First-principles data

Crystal & Theory & Remark & DC dielectric constant \\
\hline
amorphous tin indium germanium oxide (In/(Sn+In+Ge) = 0.37, Ge/(Sn+In+Ge) = 0.24) & r2SCAN meta-GGA & a learned potential made the glass & 13.2 \\